Crystal  Case  Functional  Shortest bond length Ti-Br [Å]  Longest bond length Ti-Br [Å]  Bond length Ti-O (to the surface) [Å]  Height above the adsorbate-free surface's top heavy atom [Å]
α-cristobalite SiO2(101) with 4.9 single silanols per nm²  Ti atom (bonded to 4 Br, and to O of the surface) of intact adsorbed TiBr4, coverage 0.61 per nm²  r²SCAN+rVV10  2.34  2.40  2.24  2.2